First-principles data

Within Stillinger-Weber (force field), Cd8S4Se3Te in P3m1 is found to have an elastic constant C$_{44}$ of 30.88 GPa, a VRH Poisson's ratio of 0.252, a polycrystalline longitudinal sound velocity of 4.310 km s⁻¹, a v$_{t}$ (polycrystal) of 2.483 km s⁻¹ and a θ$_{D}$ from the mean sound velocity of 273.9 K.
Within SevenNet-l3i5 (machine-learned potential), Br1 Cl2 Cs1 Pb1 in P4/mmm (-2% uniaxial strain along [100]) (remark: without LO-TO splitting) is found to have an ω$_{max}$(Γ) of 131 1/cm.